U<sub>2</sub>SbN<sub>2</sub> (I4/mmm), (101)-oriented surface, film thickness 10.9 Å / PBEsol+SOC / calculated VBM–CBM gap 0.00 eV
intermetallic MnCo<sub>4</sub>Ga<sub>5</sub> (P4/mmm), (110)-oriented surface, film thickness 5.9 Å / DFT (r2SCAN) (remark: doubtful: the cell isn't fully relaxed) / calculated VBM–CBM gap 0.00 eV
intermetallic Ti<sub>5</sub>NbCo<sub>6</sub> (Immm) / N12 / calculated VBM–CBM gap 0.00 eV
Ga<sub>3</sub>InN<sub>3</sub>As (Cm), (010)-oriented surface, film thickness 8.7 Å / HISS / calculated VBM–CBM gap 1.57 eV
TlCNS (Pbcm) / hybrid DFT (HSE06) / calculated VBM–CBM gap 2.66 eV
intermetallic ZrAu (P4/mmm), (110)-oriented surface, film thickness 10.7 Å / hybrid DFT (HSE06) / calculated VBM–CBM gap 0.00 eV
cadmium mercury telluride (CdHg<sub>2</sub>Te<sub>3</sub>) (Cc) / PBEsol+D3 / calculated VBM–CBM gap 0.00 eV
ZrHf<sub>2</sub>C<sub>2</sub>N (P-3m1), (11-20)-oriented surface, film thickness 8.1 Å / hybrid DFT (HSE06) / calculated VBM–CBM gap 0.00 eV
gold gallium selenide (AuGaSe<sub>2</sub>) (Pna2<sub>1</sub>), (010)-oriented surface, film thickness 8.5 Å / hybrid DFT (HSE06) / calculated VBM–CBM gap 2.54 eV
molybdenum palladium nitride (Mo<sub>3</sub>Pd<sub>2</sub>N) (P4<sub>1</sub>32), (001)-oriented surface, film thickness 10.2 Å / r2SCAN+SOC / calculated VBM–CBM gap 0.00 eV
Y2CF2, (11-20) film, about 7 Å thick (on the ordered crystal's own axes), with Bi for the outermost Y / optB88-vdW / calculated VBM–CBM gap 0.80 eV
intermetallic Ta<sub>2</sub>Nb, thin (10-10)-oriented layer, roughly 12 Å in thickness, a {211} face of the cubic parent, outermost tantalum substituted with zirconium / SCAN+rVV10 / calculated VBM–CBM gap 0.00 eV
hafnium iridium aluminum silicide (Hf<sub>3</sub>IrAl<sub>3</sub>Si<sub>2</sub>) (P-62m), (10-10)-oriented surface, film thickness 11.3 Å / DFT-PBEsol / calculated VBM–CBM gap 0.00 eV
intermetallic La<sub>2</sub>PtPd<sub>2</sub> (Immm), (001)-oriented surface, film thickness 8.0 Å / hybrid DFT (HSE06) / calculated VBM–CBM gap 0.00 eV
intermetallic V<sub>10</sub>Mo (C2/m), (001)-oriented surface, film thickness 11.2 Å / DFT-PBEsol / calculated VBM–CBM gap 0.00 eV
intermetallic BaZn<sub>2</sub>Al<sub>5</sub> (Immm) / HSEsol / calculated VBM–CBM gap 0.00 eV